Calculated properties

According to r2SCAN, Mo3Co (Pm-3n, no. 223) (remark: doubtful) has a bulk modulus of 253 GPa.
According to PET-MAD-S 1.6 (machine-learned potential), Li2ZnGeTe2Se2 (P1, no. 1) has a bulk modulus of 32 GPa.
At the PBEsol level, GaAl4P5 (R3m, no. 160) shows a bulk modulus of 87 GPa.
At the PET-MAD-S 1.6 (machine-learned potential) level, Au2NaAg5 (Cmmm, no. 65) shows a bulk modulus of 86 GPa.
At the PET-OMat-S (machine-learned potential) level, BaHgS2 (R-3m) shows a bulk modulus of 26 GPa.
According to PET-OMat-S (machine-learned potential), VNi2Ag (P4/mmm) has a bulk modulus of 148 GPa.
At the MACE-MPA-0 (machine-learned potential) level, VNi2 (Cmcm, no. 63) shows a bulk modulus of 196 GPa.
At the PET-OMAD-S (machine-learned potential) level, Y2ScInN4 (R3m) shows a bulk modulus of 174 GPa.
At the PET-OMat-S (machine-learned potential) level, Ti4TaIr3 (I4/mmm, no. 139) shows a bulk modulus of 199 GPa.
At the PBEsol level, CuAl2Si (P6_3/mmc, no. 194) shows a bulk modulus of 94 GPa.
According to r²SCAN+D3(BJ), AuCdI3 (C2/m, no. 12) has a bulk modulus of 21 GPa.
According to PBEsol, YNiP2 (I-4m2, no. 119) has a bulk modulus of 134 GPa.
At the PBEsol level, Cd4HgS3Te2 (R3m, no. 160) shows a bulk modulus of 50 GPa.
According to PET-OMat-S+D3(BJ) (machine-learned potential), In3GaAs2Sb2 (Cm) has a bulk modulus of 49 GPa.
At the PBEsol level, RbK2LaBr6 (R3, no. 146) shows a bulk modulus of 12 GPa.
At the PET-OMat-S+D3(BJ) (machine-learned potential) level, Sr5Se4Te (I4/m) shows a bulk modulus of 41 GPa.